First-principles data

CdMgO₄Zn₂ in Pm / DFT-PBEsol / mass per unit volume 5.352 g/cc / average distance from each atom to its closest neighbor 1.988 Å / avg. distance from Cd to its 4 NNs 2.170 Å / avg. distance from Mg to its 4 NNs 1.962 Å
HfZr5 in P6/mmm / DFT-PBEsol / mass per unit volume 7.975 g/cc / average distance from each atom to its closest neighbor 2.943 Å / cell parameter a 4.961 Å / c lattice constant 6.200 Å / avg. distance from Zr to its 11 NNs 3.143 Å / avg. distance from Hf to its 11 NNs 3.225 Å
AsGa₃In₃PSb₄ in Cm / DFT-PBE / mass per unit volume 5.245 g/cc / average distance from each atom to its closest neighbor 2.612 Å / cell parameter a 14.54 Å / unit-cell edge length b 4.404 Å / c lattice constant 12.51 Å / ∠(a, c) of the conventional cell 115.0 degrees
ordered KBr₀.₂₅Cl₀.₇₅ in Pm3̄m / DFT-PBEsol / mass per unit volume 2.244 g/cc / average distance from each atom to its closest neighbor 3.165 Å / cell parameter a 6.330 Å / avg. distance from Cl to its 6 NNs 3.165 Å / avg. distance from Br to its 6 NNs 3.165 Å